Task: estimate the RPBE at r²SCAN's lattice result for the P(O) defect in monoclinic hafnia (P2_1/c, #14) (C1-symmetric defect at the 3-fold O site, q = +1).
Answer: bond length P-O (at the defect) 1.808 Å

Q: What does RPBE at r²SCAN's lattice give for a nearest-neighbor Va(Si)–P(Si) pair in alpha-quartz silica (P3_221, #154) (charge state -3, C1 symmetry) (remark: further local modes may be missing)?
A: The bond length P-O (the shortest at the defect) is 1.465 Å.

Q: What does PBEsol at r²SCAN's lattice give for the P(Si) defect in disilicon dinitride oxide (Cmc2_1, #36) (charge state +1, C1 symmetry)?
A: The bond length P-O (at the defect) is 1.569 Å.

Q: What does PBEsol at r²SCAN's lattice give for P on O's site in InGaZnO4 (P2/m) (Ga and Zn ordered in rows, charge +1, C1 but nearly Cs symmetry) (remark: the structure may be metastable in r2SCAN)?
A: The bond length P-O (at the defect) is 1.710 Å.